First-principles data

antipolar orthorhombic (Pbca) ZrO2 with uncompensated vacancies on 1.56% of the O sites (clamped to the polar phase's (001) plane at +2% biaxial strain, in its own lowest orientation, Zr32O63 cell) was studied in r2SCAN+rVV10, where its CN_eff(Zr) equals 6.7, its average bond length of Zr equals 2.162 Å, its CN_eff(O) equals 3.4 and its average bond length of O equals 2.159 Å.